Computed values

We ran HSE06 on ordered ZnS$_{0.75}$Se$_{0.25}$ (space group P-4m2) (at 8 gigapascals) (remark: without LO-TO splitting) and found that its highest Γ-point phonon frequency is 364 cm-1. We ran PBEsol on Al$_2$Cu$_3$Ag$_2$ (space group C2/m) (-2% [001] uniaxial strain) (remark: without LO-TO splitting) and found that its highest Γ-point phonon frequency is 282 cm-1. When BiAgSrBa (space group F-43m) (ε$_{biax}$ = +1.5% in the (111) plane) is calculated with r²SCAN, the lowest zone-center optical phonon frequency (negative if imaginary) is 47.31 cm-1. We ran r²SCAN on NbLiO$_2$ (space group P6$_3$/mmc) (-3% strain along [11-20], no Poisson relaxation) and found that its calculated lowest direct bandgap is 1.724 eV. We ran MACE-MPA-0 (machine-learned potential) on NbWC$_2$ (space group Pmm2) (keeping the WMoC$_2$ lattice) and found that its lowest zone-center optical phonon frequency (negative if imaginary) is 160.6 cm-1. When C49 TiSi$_2$ (space group Cmcm) (ε$_{biax}$ = -1% in the (100) plane) is calculated with SevenNet-0 (machine-learned potential), the lowest zone-center optical phonon frequency (negative if imaginary) is 101.1 cm-1. We ran PBEsol+D3 on BiCa$_4$Te$_2$Br (space group I4/mmm) and found that its elastic tensor component C$_{33}$ is 85.44 GPa, its elastic tensor component C$_{44}$ is 17.30 GPa, its Hill-averaged Poisson ratio is 0.243, its polycrystalline longitudinal sound velocity is 3.940 km/s, its transverse sound velocity v$_t$ of the polycrystalline aggregate is 2.295 km/s and its θ$_D$ from the mean sound velocity is 242.8 K. We ran GAM on AlLuBr$_4$Cl$_2$ (space group C2) and found that its calculated band-gap energy is 3.75 eV. We ran r²SCAN on Zn$_2$Cd$_2$Mg$_2$Te$_5$Se (space group Pm) and found that its heat of formation is -0.77 eV atom⁻¹. When ordered Sc$_{0.5}$Ga$_{0.5}$N (space group P2/m) (ε$_{biax}$ = +2.4% in the (100) plane, all other strains zero) is calculated with r²SCAN, the strain energy per atom is 19.50 meV per atom and the average in-plane stress (tensile positive) is 11.76 GPa. We ran LDA on W$_4$ZrSc (space group F-43m) (ε$_{biax}$ = -0.75% in the (111) plane) and found that its calculated band-gap energy is 0.00 eV. We ran PBEsol on SnAg$_4$Sb (space group P4/mmm) (ε$_{biax}$ = +0.5% in the (110) plane) and found that its lowest zone-center optical phonon frequency (negative if imaginary) is 45.37 cm-1. When CsNaSeF6 (space group P312) (-2% (0001) biaxial strain) is calculated with r²SCAN, the strain perpendicular to the (0001) plane is 2.078 %. When BiAlO$_4$ (space group Cmmm) is calculated with LDA, the volume is 11.0 Å^3/atom. We ran PBEsol on ZnAgKS$_2$ (space group P2/c) (keeping the KAgCdS$_2$ lattice) and found that its calculated lowest direct bandgap is 2.436 eV. We ran r²SCAN on In$_2$Ca$_3$As$_4$ (space group C2/m) and found that its volume is 28.0 Å^3/atom. We ran r²SCAN+SOC on Ca2Al2In (space group Immm) (on the lattice of Ca2Zn2In) and found that its calculated band-gap energy is 0.00 eV. When Ni$_5$V (space group F-43m) is calculated with HSE06, the Hill-averaged Poisson ratio is 0.300, the polycrystalline longitudinal sound velocity is 6.468 km/s, the transverse sound velocity v$_t$ of the polycrystalline aggregate is 3.459 km/s and the θ$_D$ from the mean sound velocity is 517.4 K. When SnSc$_2$ (space group P6$_3$/mmc) (keeping the Ti$_2$Sn lattice) is calculated with LDA+SOC, the DOS within ~0.2 eV of E$_F$ is 1.304 states/eV per atom. When AgCuAsO4 (space group I-4) (+1.5% shear strain between [100] and [001]) is calculated with r²SCAN (remark: doubtful: two programs disagree under PBEsol), the smallest first-neighbour distance of oxygen is 1.699 Å and the maximum distance from O to its first-shell neighbors is 1.700 Å. When Ge$_3$SSe$_5$ (space group P3m1) is calculated with rVV10 (remark: without LO-TO splitting), the highest Γ-point phonon frequency is 317 cm-1. When VSiC$_2$ (space group R3m) (keeping the MoSiC$_2$ lattice) is calculated with PBEsol, the ρ$_{0λ}$ within the basal plane is 16.36 10⁻¹⁶ Ω m² and the c-axis resistivity–mean free path product is 11.53 10⁻¹⁶ Ω m². We ran PET-OMAD-S (machine-learned potential) on AlWTaTi (space group F-43m) and found that its heat of formation is -0.16 eV atom⁻¹. We ran PBEsol on monoclinic HfO2 (space group P21/c) (+2% uniaxial strain along [001]) and found that its strain energy per atom is 2.870 meV per atom and its σ (uniaxial, tension positive) is 4.534 GPa.